crystal, space group, case, theory, remark, result
Y2PdAg, No. 123, "(110)-plane biaxial strain: +2%, cell clamped out of plane", HSE06, -, DOS near E_F (about ±0.2 eV) 0.581 states/eV per atom; average in-plane stress (tensile positive) 3.177 GPa
CaCo2Si2N, No. 139, -, r2SCAN+SOC, -, calculated electronic band gap 0.00 eV
BaZnO2, P3121, -, LAK, doubtful: it includes the strain energy of another functional's geometry, E_f -2.34 eV per atom
Ti2NiH2, No. 139, -, HSE06, doubtful: it relaxed to a cell whose proportions differ from the given one's by over 8%, E_f -0.41 eV per atom
Mg3HgZn4S8, No. 156, -, vdW-DF3-opt1, doubtful: it includes the strain energy of another functional's geometry, E_f -1.04 eV per atom
Ba2PdO3, No. 71, -, PBEsol, -, calculated electronic band gap 0.00 eV
Au4Te2SeS, No. 8, -, PBEsol, -, cell volume per atom 24.0 A^3/atom
SrHgIn2Ge, No. 107, -, mBEEF, -, DOS near E_F (about ±0.2 eV) 0.306 states/eV per atom